Simulation summary

MoTa₃GeP₃ (Amm2) / PET-OMAD-S (machine-learned potential) / shear modulus (Hill average): 107.7 GPa / Young's modulus (Hill average): 272.4 GPa / Poisson's ratio (Hill average): 0.265 / longitudinal speed of sound in a polycrystal: 5.593 km/s / transverse speed of sound in a polycrystal: 3.162 km/s / elastic Debye temperature: 419.9 K
Pb₂SSe (R3̄m) / PET-OMAD-S (machine-learned potential) / shear modulus (Hill average): 24.34 GPa / Young's modulus (Hill average): 62.91 GPa / elastic constant C11: 81.74 GPa / elastic constant C12: 27.68 GPa / elastic constant C13: 42.17 GPa / elastic constant C33: 66.70 GPa
Al₂CuAuO₄ (P6̄m2) / PET-MAD-S 1.6 (machine-learned potential) / shear modulus (Hill average): 83.36 GPa / Young's modulus (Hill average): 216.0 GPa / elastic constant C11: 303.9 GPa / elastic constant C12: 87.72 GPa / elastic constant C13: 82.93 GPa / elastic constant C33: 507.6 GPa
SrAl₂O₄ (strontium monoaluminate) (P2₁/m) / SevenNet-0 (machine-learned potential) / shear modulus (Hill average): 74.90 GPa / Young's modulus (Hill average): 190.0 GPa / Poisson's ratio (Hill average): 0.268 / longitudinal speed of sound in a polycrystal: 7.453 km/s / transverse speed of sound in a polycrystal: 4.193 km/s / elastic Debye temperature: 616.3 K
RuTiAs (P6̄2m) / PET-OMat-S (machine-learned potential) / shear modulus (Hill average): 71.16 GPa / Young's modulus (Hill average): 189.4 GPa / elastic constant C11: 301.4 GPa / elastic constant C12: 135.3 GPa / elastic constant C13: 135.3 GPa / elastic constant C33: 267.7 GPa
Al₃PAsSb (C222) / PET-OMat-S (machine-learned potential) / shear modulus (Hill average): 35.91 GPa / Young's modulus (Hill average): 90.77 GPa / Poisson's ratio (Hill average): 0.264 / Vickers hardness (empirical estimate): 5.423 GPa / longitudinal speed of sound in a polycrystal: 5.682 km/s / transverse speed of sound in a polycrystal: 3.219 km/s
RbTaO3 (Cmmm) / SevenNet-0+D3(BJ) (machine-learned potential) / shear modulus (Hill average): 69.84 GPa / Young's modulus (Hill average): 179.7 GPa / Poisson's ratio (Hill average): 0.287 / longitudinal speed of sound in a polycrystal: 5.615 km/s / transverse speed of sound in a polycrystal: 3.071 km/s / elastic Debye temperature: 422.0 K
In2B4As3Bi3 (P3m1) / PET-OMAD-S (machine-learned potential) / shear modulus (Hill average): 32.14 GPa / Young's modulus (Hill average): 83.20 GPa / elastic constant C11: 109.8 GPa / elastic constant C12: 41.30 GPa / elastic constant C13: 39.45 GPa / elastic constant C33: 151.7 GPa
ScPdIn5 (P4/mmm) / PET-OMAD-S (machine-learned potential) / shear modulus (Hill average): 23.85 GPa / Young's modulus (Hill average): 64.43 GPa / elastic constant C11: 108.7 GPa / elastic constant C12: 45.04 GPa / elastic constant C13: 58.31 GPa / elastic constant C33: 107.5 GPa
ZnPt₄Mg₃ (I4/mmm) / PET-OMAD-S (machine-learned potential) / shear modulus (Hill average): 64.93 GPa / Young's modulus (Hill average): 169.0 GPa / elastic constant C11: 215.8 GPa / elastic constant C12: 103.1 GPa / elastic constant C13: 115.7 GPa / elastic constant C33: 180.5 GPa
MnSb₂ (manganese diantimonide) (Pnnm) / PET-OMat-S (machine-learned potential) / shear modulus (Hill average): 46.66 GPa / Young's modulus (Hill average): 121.9 GPa / Poisson's ratio (Hill average): 0.306 / longitudinal speed of sound in a polycrystal: 4.597 km/s / transverse speed of sound in a polycrystal: 2.429 km/s / elastic Debye temperature: 293.5 K
ScYS3 (R3c) / PET-OMat-S (machine-learned potential) / shear modulus (Hill average): 28.83 GPa / Young's modulus (Hill average): 76.42 GPa / elastic constant C11: 112.9 GPa / elastic constant C12: 64.34 GPa / elastic constant C13: 51.84 GPa / elastic constant C33: 99.31 GPa